Computed values

## tetragonal CsAuI₃ perovskite
r2SCAN+rVV10 results
nearest-neighbour bond length d(Au–I): 2.62 Å
nearest-neighbour bond length d(Cs–I): 4.13 Å

## hexagonal ε-NbN
r2SCAN meta-GGA results
nearest-neighbour bond length d(Nb–N): 2.19 Å

## Mg2MoO4 [P4122]
r2SCAN+U results
nearest-neighbour bond length d(Mg–O): 1.99 Å
nearest-neighbour bond length d(Mo–O): 1.99 Å

## Sn₃O₄ [No. 135]
r2SCAN meta-GGA results
nearest-neighbour bond length d(Sn–O): 2.07 Å

## Zn2FeCr3O8 [R-3m]
r2SCAN+U results
nearest-neighbour bond length d(Zn–O): 1.96 Å
nearest-neighbour bond length d(Cr–O): 1.99 Å
nearest-neighbour bond length d(Fe–O): 2.02 Å

## cubic Laves phase NbCr₂
r2SCAN meta-GGA results
Cr–Cr nearest-neighbor distance: 2.44 Å
nearest-neighbour bond length d(Nb–Cr): 2.87 Å

## KLaTe₂ [No. 166]
r2SCAN+rVV10 results
nearest-neighbour bond length d(La–Te): 3.24 Å
nearest-neighbour bond length d(K–Te): 3.52 Å

## damiaoite (PtIn₂)
r2SCAN meta-GGA results
nearest-neighbour bond length d(Pt–In): 2.77 Å

## UCuPO [No. 129]
r2SCAN meta-GGA results
nearest-neighbour bond length d(U–O): 2.33 Å
nearest-neighbour bond length d(Cu–P): 2.37 Å

## CaHI [No. 129]
r2SCAN+rVV10 results
nearest-neighbour bond length d(Ca–H): 2.34 Å
nearest-neighbour bond length d(Ca–I): 3.24 Å

## LiScPtGe [No. 216]
r2SCAN meta-GGA results
nearest-neighbour bond length d(Li–Ge): 2.71 Å
nearest-neighbour bond length d(Li–Sc): 2.71 Å
nearest-neighbour bond length d(Sc–Pt): 2.71 Å

## Ca₃Ge₃Mo₂O₁₂ [No. 230]
r2SCAN+U results
nearest-neighbour bond length d(Ge–O): 1.76 Å
nearest-neighbour bond length d(Mo–O): 2.13 Å
nearest-neighbour bond length d(Ca–O): 2.42 Å